DFT results

| Compound | Space group | Functional | Theoretical band gap in the presence of spin-orbit coupling [eV] |
|---|---|---|---|
| Nb1 Pt9 Sn2 | P4/mmm | r2SCAN | 0.00 |
| Ca2 Pd1 Rh3 Sn4 | P4̄m2 | r2SCAN | 0.00 |
| Ba2SnBiP | P21/m | HSE06 | 0.00 |
| Hf1 Mg2 Rh3 | P3̄m1 | r2SCAN | 0.00 |
| Ba1 La2 Sb2 | P4/mbm | r2SCAN+rVV10 | 0.00 |
| Ga1 Ni2 Te3 | P3̄m1 | HSE06 | 0.00 |
| B6 O12 Ra2 Yb1 | R3̄ | r2SCAN | 0.00 |
| Fr2NaEuI6 | Fm-3m | r2SCAN+rVV10 | 0.00 |
| Co1 Sn6 Y2 | Cmmm | r2SCAN | 0.00 |
| B1 Ba1 Ga2 Ir2 | P4/mmm | r2SCAN | 0.00 |
| Al1 Hf1 Zr2 | P4/mmm | r2SCAN | 0.00 |
| Ge2 In1 Te3 | Immm | r2SCAN+rVV10 | 0.00 |